## As2 In5 P1 Sb2(11-20) (R3m, rhombohedral), 6.7 Å thick
PBE results
E_vac − E_VBM: 4.85 eV

## Co3 Mn1 Ni3 Pt1 (P-4m2, tetragonal)
PBEsol results
near-Fermi-level density of states (DOS, window half-width ≈ 0.4 eV): 1.320 states/eV per atom
spin polarization near EF: -28.38 %
maximum spin magnetic moment on a single atom: 2.693 μB

## Ca1 Co4 Si4 Zr1(010) (C2/m, monoclinic), 3.8 Å thick
PW91 results
WF: 4.01 eV

## MoW2S6 (Cm)
r2SCAN+D3(BJ) results
hole effective mass mh* harmonically averaged over directions: 0.778 m_0

## Bi2 Nb1 O8 V1(100) (I-4m2, tetragonal), 3.7 Å thick
PBEsol results
electron affinity: 4.03 eV

## K4Zn3CdO6 (P1)
PBEsol results
cell volume per atom: 15.6 Å3/atom

## Al1 B1 N1 P1(11-20) (P3m1, trigonal), 7.9 Å thick
r2SCAN results
specific surface energy: 1.39 J/m²

## C1 Ge2 Si3 (P3m1, trigonal)
PET-MAD-S 1.6 (machine-learned potential) results
cell volume per atom: 17.4 Å3/atom